Simulation summary

Pb-doped Si3Ge (P-4m2, 2.08% of Si sites substituted, 7.5×10²⁰ cm⁻³), ordered alloy, periodic array of neutral dopants, site beside 2 Si and 2 Ge, at the undoped r2SCAN lattice, a competing form, moved to the site beside 4 Si, site symmetry -42m
functional: r2SCAN meta-GGA
remark: not checked against measurements
energy relative to the preferred form with site symmetry mm2: 0.12 eV
mean nearest-neighbor distance of Pb: 2.578 Å
displacement of Pb from the lattice site: 0.00 Å

Tl-doped Si3Ge (P-4m2, 2.08% of Si sites substituted, 7.5×10²⁰ cm⁻³), ordered alloy, periodic array of neutral dopants, site beside 2 Si and 2 Ge, at the undoped r2SCAN lattice, a competing form, moved to the site beside 4 Si, site symmetry -42m
functional: r2SCAN meta-GGA
remark: not checked against measurements
energy relative to the preferred form with site symmetry mm2: 0.17 eV
mean nearest-neighbor distance of Tl: 2.537 Å
displacement of Tl from the lattice site: 0.00 Å